Computed values

diffusion of cobalt along the Σ3 (111)[1$\bar{1}$0] symmetrical tilt grain boundary in face-centered cubic copper by RPBE (remark: the same calculation in r2SCAN missed its lab check) -> energy of Co in the substitutional position above its ground-state configuration there 0.00 eV, energy of the Co–vacancy complex on Cu sites above the most stable Co configuration there 1.01 eV
unsupported r-HfO$_{2}$(111) film (R3, 5 cation layers), indexed on a 5.1 × 5.1 × 5.1 Å cell, with 4 H2O taken up on each face per 44 Å² cell, faces named by its polarization as cut by r²SCAN+rVV10 (remark: not checked against measurements; the film left that phase as it relaxed, and what it became depends on the search; some molecules are loosely bound and turn easily; sensitive to the arrangement of H) -> vacuum level (VL) offset of the +P face with respect to the −P face 0.73 eV
non-crystalline In-Ga oxide of metal composition In:Ga = 3:1, In atom (bonded to 6 O at 2.09 to 2.38 Å) (the higher in coupling of 2 such), defect-free, quenched sample 8 by HSE06 on r²SCAN geometries (remark: such values missed their lab check, which had only other elements; a learned potential made the glass) -> ¹¹⁵In quadrupolar coupling constant C_Q -163 MHz
aqueous-phase scission of the tantalum–oxygen bond in TaO(OH)$_{2}$-OTaO(OH)$_{2}$ (a molecular model for Ta$_{2}$O$_{5}$) by H$_{2}$O$_{2}$ (whose oxygen–oxygen bond stays intact), 3 further explicit waters, etchant at 1 mol/L, a path on which the metal first binds the new group by r²SCAN-D4/SMD//B3LYP-D4 (remark: this method missed its lab check; the metal has fewer neighbors than in many solids, so may react far more easily than its film; the metal may hold too few waters; ωB97M-V's barriers on metals are below measured ones; forms with a further bridge, which can be much lower, were left out) -> ΔG‡(25 °C, largest rise from reactants or any earlier minimum, incl. off-path) 70.1 kJ/mol, base-10 logarithm of the per-bond Eyring rate in s⁻¹ at 25 °C and an etchant concentration of 1 mol L⁻¹ 0.5
HfO$_{2}$ in the orthorhombic Pbcn structure with 6.25% Sn substitution on the cation sublattice, clamped to the polar phase's (111) plane at +2% biaxial strain, in its own lowest orientation, one quasi-random Hf30Sn2O64 cell by r²SCAN+rVV10 (remark: not checked against measurements) -> pseudocubic lattice parameter, shortest axis 4.989 Å, intermediate pseudocubic lattice parameter 5.176 Å, longest pseudocubic lattice parameter 5.541 Å
amorphous 4:1:1 indium-gallium-zinc oxide, Ga atom (bonded to 4 O; 3.56 Å from the defect) at an O vacancy holding one H (charge +1; as H on metal; the missing O was bonded to 2 In, 1 Ga and 1 Zn; nearest metals Ga at 1.6 Å, Zn at 2.1 Å, In at 2.4 Å, In at 2.5 Å and Ga at 3.2 Å) by r2SCAN meta-GGA (remark: not checked against measurements; a learned potential made the glass; without the cell's charged background, about 0.2 eV higher per unit of positive charge; with the core hole its sign may differ) -> ΔE$_{B}$(Ga 1s, initial state) with respect to the pristine-film Ga average -0.23 eV, Ga 1s binding energy shift without final-state effects, relative to the same atom in the absence of the defect -0.04 eV
alpha-quartz silica [P3$_{2}$21, trigonal], Al$_{Si}$-Zr$_{Si}$ complex, net spin 2 μB at charge +1 and 1 μB at charge 0, in a metastable form at charge 0 by r2SCAN meta-GGA (remark: it has rearranged away from the named sites; the same atoms are lower as another defect; one vibration describes it poorly; one charge would lose its carrier to a band; from an extrapolated curve; such values missed their lab check) -> electron–phonon coupling strength (Huang–Rhys factor) in charge state +1, from the geometry of charge state 0 36
Ta(110) (clean surface), surface Ta atom (bonded to 10 Ta, and to B of the adsorbate; level with the adsorbate-free surface's top heavy atom; Ta-Ta 2.80 to 3.33 Å, Ta-adsorbate B 2.72 Å) beside reacted BCl3 (split into BCl (on Ta) and 2 × Cl (on Ta)), coverage 0.81 per nm² by r²SCAN ΔSCF on r²SCAN+rVV10 geometries (remark: its lab check passed, but had no case like this; other products may be lower) -> Ta 4f7/2 BE (vs. E$_{F}$, one-point calibration to experiment) 22.02 eV, Ta 4f7/2 CLS relative to the substrate component 0.45 eV, initial-state term of ΔE$_{B}$(Ta 4f7/2) relative to the substrate line 0.57 eV, final-state relaxation term in BE(Ta 4f7/2) − BE(substrate Ta 4f7/2) -0.12 eV
tin silicate model compound SiF$_{3}$-OSn(OH)$_{3}$ undergoing Si–O cleavage by OH⁻ in aqueous medium, 3 further explicit waters, etchant at 1 mol/L, an alternative to the lowest path found, associative path by LC-ωPBE-D3(BJ)/SMD//B3LYP-D4 (remark: this method missed its lab check; the metal has fewer neighbors than in many solids, so may react far more easily than its film; the metal may hold too few waters; forms with a further bridge, which can be much lower, were left out) -> ΔG‡ at 25 °C (maximum rise in G from the reactants or any prior minimum) 38.7 kJ/mol
amorphous 10:1:1 indium-gallium-zinc oxide, O atom (neighbours In at 2.06 Å (which has 5 O), In at 2.09 Å (6 O), In at 2.09 Å (6 O); 2.95 Å from the defect) at an O vacancy (charge 0; the missing O was bonded to 4 In; nearest metals In at 1.7 Å, In at 2.0 Å, In at 2.5 Å, In at 2.9 Å and Zn at 3.7 Å) by r²SCAN with a full core hole (remark: such values missed their lab check; a learned potential made the glass) -> O K-edge XAS onset shift vs. the same atom in the defect-free structure -0.31 eV, defect-induced shift of the same atom's O K-edge absorption centroid -0.07 eV
zircon-type ZrSiO$_{4}$, Al$_{Si}$-Y$_{Zr}$ complex, charge -1, spin 1/2, about Cs symmetry, nucleus: Zr with 8 O at 2.11 to 2.28 Å, 2.28 Å from the atom with the most spin by r²SCAN on HSE06 geometries -> ⁹¹Zr quadrupole coupling constant C$_{Q}$ -14.4 MHz, N↑ − N↓ in the atom's Voronoi cell -0.012 electrons
hydroxylated rutile-phase SnO$_{2}$(110) with 4.7 on-top OH and 4.7 bridging OH per square nanometre, surface Sn atom (bonded to 5 O, and to O of the adsorbate; 1.9 Å below the adsorbate-free surface's top heavy atom) beside the adsorbed product of the step OH* + HCOOH → O2CH* + H2O, coverage 0.78 per nm² by r²SCAN ΔSCF on r²SCAN+rVV10 geometries (remark: its lab check passed, but had no case like this; its calibration, in a metal, may not carry over; the product may have lower forms) -> Sn 3d5/2 core-level binding energy (CLBE, from the surface's pre-adsorption vacuum level, aligned to one measured peak) 492.39 eV